DFT results

Crystal	Space group	System	Theory	Remark	Result
IrFeYSi₂	I4̄m2, #119	-	HSE06 hybrid DFT	-	density of electronic states g(E) within roughly 0.2 eV on either side of the Fermi level 0.283 states/eV per atom; modulus of rigidity (Hill average) 111.5 GPa; VRH-averaged elastic modulus E 274.4 GPa; elastic modulus C11 328.5 GPa; elastic modulus C12 100.4 GPa; elastic modulus C13 96.63 GPa
tetragonal Cr₂B	-	-2% biaxial strain in the (001) plane	DFT (PBEsol)	-	density of electronic states g(E) within roughly 0.2 eV on either side of the Fermi level 0.807 states/eV per atom; elastic strain energy 13.66 meV atom⁻¹; average in-plane stress (σ_xx + σ_yy)/2 (tensile > 0) -12.43 GPa
Zr₂TiV₂N₅	R3m, #160	+1.5% uniaxial strain along [0001]	r2SCAN meta-GGA	-	density of electronic states g(E) within roughly 0.2 eV on either side of the Fermi level 0.502 states/eV per atom; elastic strain energy 2.085 meV atom⁻¹; uniaxial stress (tension positive) 4.487 GPa
Ga₄Nb₃	Immm, #71	-	WC	-	density of electronic states g(E) within roughly 0.2 eV on either side of the Fermi level 0.460 states/eV per atom
Ga₂As₂Se₃Te₃	P2/m, #10	+0.5% uniaxial strain along [010]	DFT (PBEsol)	-	density of electronic states g(E) within roughly 0.2 eV on either side of the Fermi level 0.305 states/eV per atom
ScCaSb₂	I4/mmm, #139	+3.6% biaxial strain in the (001) plane	HSE06 hybrid DFT	-	density of electronic states g(E) within roughly 0.2 eV on either side of the Fermi level 0.566 states/eV per atom; elastic strain energy 20.14 meV atom⁻¹; average in-plane stress (σ_xx + σ_yy)/2 (tensile > 0) 2.943 GPa
Rh4Co2In2BC	I4/mmm	-	HSE06 hybrid DFT	-	density of electronic states g(E) within roughly 0.2 eV on either side of the Fermi level 0.279 states/eV per atom; spin polarization P close to the Fermi level -45.06 %; largest atomic spin magnetic moment 1.835 μ_B
V₂WSe₄Te₂	P3m1, #156	no spin	OFR2	-	density of electronic states g(E) within roughly 0.2 eV on either side of the Fermi level 0.971 states/eV per atom
SnSc₄Se₃	Cmmm, #65	-	r2SCAN meta-GGA	-	density of electronic states g(E) within roughly 0.2 eV on either side of the Fermi level 0.452 states/eV per atom
SnCd₃Se₃Te	Amm2, #38	on the lattice of Pb3SnSe3Te	r2SCAN meta-GGA	-	density of electronic states g(E) within roughly 0.2 eV on either side of the Fermi level 0.069 states/eV per atom
InPt₅Ge	P4/mmm, #123	+0.75% biaxial strain in the (001) plane	r2SCAN meta-GGA	-	density of electronic states g(E) within roughly 0.2 eV on either side of the Fermi level 0.463 states/eV per atom; elastic strain energy 1.629 meV atom⁻¹; average in-plane stress (σ_xx + σ_yy)/2 (tensile > 0) 2.021 GPa
Al₂NiRu₄W	R3̄m, #166	+1.2% biaxial strain in the (10-10) plane	DFT (PBEsol)	-	density of electronic states g(E) within roughly 0.2 eV on either side of the Fermi level 0.714 states/eV per atom; elastic strain energy 5.361 meV atom⁻¹; average in-plane stress (σ_xx + σ_yy)/2 (tensile > 0) 5.245 GPa
3R-TaS2	R3m	+1% biaxial strain in the (0001) plane, other dimensions held	r2SCAN+D3(BJ)	-	density of electronic states g(E) within roughly 0.2 eV on either side of the Fermi level 0.774 states/eV per atom; Fermi velocity averaged over the Fermi surface 2.594 10⁵ m/s; elastic strain energy 3.271 meV atom⁻¹; average in-plane stress (σ_xx + σ_yy)/2 (tensile > 0) 2.716 GPa
CuUP₂	I4/mmm, #139	-	PBEsol+SOC	doubtful	density of electronic states g(E) within roughly 0.2 eV on either side of the Fermi level 1.366 states/eV per atom; largest atomic spin magnetic moment 1.059 μ_B; max. abs. orbital moment on a single atom 1.223 μ_B
AlCoSc₂	P4/mmm, #123	on the lattice of Sc2CoIn	r2SCAN meta-GGA	-	density of electronic states g(E) within roughly 0.2 eV on either side of the Fermi level 0.453 states/eV per atom; Fermi velocity averaged over the Fermi surface 4.435 10⁵ m/s; spin polarization P close to the Fermi level 2.03 %; largest atomic spin magnetic moment 1.565 μ_B; orbital moment of the most magnetic element 0.048 μ_B
Ni₂TaZrSi₄	P4mm, #99	-	r2SCAN meta-GGA	-	density of electronic states g(E) within roughly 0.2 eV on either side of the Fermi level 0.373 states/eV per atom; spin polarization P close to the Fermi level -3.35 %; largest atomic spin magnetic moment 0.424 μ_B
FeLuGe₂	Cmcm, #63	-4.5% biaxial strain in the (001) plane	r2SCAN meta-GGA	-	density of electronic states g(E) within roughly 0.2 eV on either side of the Fermi level 0.782 states/eV per atom; elastic strain energy 21.44 meV atom⁻¹; average in-plane stress (σ_xx + σ_yy)/2 (tensile > 0) -5.115 GPa
Fe₂SrSe₄	I4/m, #87	-	r2SCAN meta-GGA	-	density of electronic states g(E) within roughly 0.2 eV on either side of the Fermi level 0.473 states/eV per atom; spin polarization P close to the Fermi level 89.05 %; largest atomic spin magnetic moment 2.841 μ_B
GaZn₃Pd₂Sc₃	P6̄, #174	-	r2SCAN meta-GGA	doubtful	density of electronic states g(E) within roughly 0.2 eV on either side of the Fermi level 0.561 states/eV per atom
RhTa₄	I4/m, #87	-	vdW-DF2	-	density of electronic states g(E) within roughly 0.2 eV on either side of the Fermi level 0.764 states/eV per atom
CdMgZn₂Ca₂Ba	R3m, #160	-	SG4	-	density of electronic states g(E) within roughly 0.2 eV on either side of the Fermi level 0.870 states/eV per atom
In₂Ni₃AgZr₂	P4̄m2, #115	+3% uniaxial strain along [001]	rev-vdW-DF2	-	density of electronic states g(E) within roughly 0.2 eV on either side of the Fermi level 0.683 states/eV per atom
Au2Pb5	R-3m	at 0.5 GPa	HISS+SOC	-	density of electronic states g(E) within roughly 0.2 eV on either side of the Fermi level 0.369 states/eV per atom
Pd₂Sr₂GeSi	P4mm, #99	-	r2SCAN meta-GGA	-	density of electronic states g(E) within roughly 0.2 eV on either side of the Fermi level 0.664 states/eV per atom